Computed values

Crystal  System  Functional  Remark  Quadrupole coupling C_Q of ⁷¹Ga [MHz]
low-density non-crystalline InGaZnO4 (mass density 4.75 g/cm³)  Ga atom (bonded to 4 O at 1.81 to 1.91 Å) (the higher in coupling of 2 such), no defects, quench #1  HSE06 on r²SCAN geometries  such values missed their lab check; a learned potential made the glass  -18.7